According to r²SCAN+rVV10, XeF2 adsorbed on hydroxylated β-Ga2O3(010), with 5.8 terminal OH and 5.8 bridging OH per nm² (coverage 0.73 per nm², intact) (remark: at best metastable, as a reacted form is lower in r2SCAN+rVV10) has a shortest interfacial F-Ga bond, adsorbate F to substrate Ga of 2.18 Å, a smallest H-acceptor separation among surface-donated O-H···F hydrogen bonds of 2.03 Å and a largest Xe-F bond length change, adsorbed minus free molecule of 0.081 Å.